{"compound": "VW2", "space_group": "No. 139", "method": "DFT (r2SCAN)", "calculated band gap [eV]": 0.00}
{"compound": "NbNi2", "system": "slab cut parallel to the (001) plane, about 11 Å thick (on the ordered crystal's own axes), with W for the outermost Nb", "method": "AM05", "calculated band gap [eV]": 0.00}
{"compound": "NbW", "space_group": "P4/nmm", "system": "(001) surface, 6.5 Å film", "method": "hybrid DFT (HSE06)", "calculated band gap [eV]": 0.00}
{"compound": "Ca4IrCu", "space_group": "No. 15", "system": "(001) surface, 10.6 Å film", "method": "LDA (VWN)", "calculated band gap [eV]": 0.00}
{"compound": "TaV2Ge6", "space_group": "No. 21", "system": "(001) surface, 6.6 Å film", "method": "PBEsol+DMFT", "calculated band gap [eV]": 0.00}
{"compound": "NiFe2Se4", "system": "slab cut parallel to the (001) plane, about 10 Å thick, with S for the outermost Se", "method": "PBEsol+DMFT", "calculated band gap [eV]": 0.00}
{"compound": "BaSr2Lu4O9", "space_group": "No. 155", "method": "hybrid DFT (HSE06)", "calculated band gap [eV]": 4.79}
{"compound": "CaLa4Ag5", "space_group": "No. 123", "system": "(110) surface, 10.5 Å film", "method": "DFT (r2SCAN)", "calculated band gap [eV]": 0.00}
{"compound": "Mg3TiNi4", "space_group": "No. 123", "system": "(110) surface, 8.4 Å film", "method": "HISS", "calculated band gap [eV]": 0.00}
{"compound": "Ti4MoIr3", "space_group": "No. 139", "system": "(100) surface, 8.8 Å film", "method": "DFT (r2SCAN)", "calculated band gap [eV]": 0.00}
{"compound": "SrMg2Bi2", "space_group": "C2/m", "system": "(110) surface, 9.0 Å film", "method": "WC", "calculated band gap [eV]": 0.74}
{"compound": "GaSeF", "space_group": "No. 58", "method": "PBEsol+D3(BJ)", "calculated band gap [eV]": 2.62}